DFT results

* gas-phase dissociation Zn(allyl)⁻ → Zn + allyl⁻: ωB97M-V//ωB97X-D3(BJ) (remark: not checked against measurements) dissociation energy at 0 K 0.73 eV
* gas-phase fragmentation of AsHF2⁺ to H⁺ and neutral AsF2: ωB97M-V//ωB97X-D3(BJ) (remark: not checked against measurements) dissociation energy at 0 K 5.37 eV
* the gas-phase dissociation α-terpinene⁺ → C10H15 (SMILES C[C](C)C1=CC=C(C)CC1) + H⁺, parent molecule: 1-isopropyl-4-methyl-1,3-cyclohexadiene: ωB97M-V//ωB97X-D3(BJ) (remark: not checked against measurements) dissociation energy at 0 K 9.48 eV
* the gas-phase dissociation CoCl2Br⁺ (rearranged) → CoClBr⁺ + Cl: ωB97M-V//ωB97X-D3(BJ) (remark: not checked against measurements) dissociation energy at 0 K 2.18 eV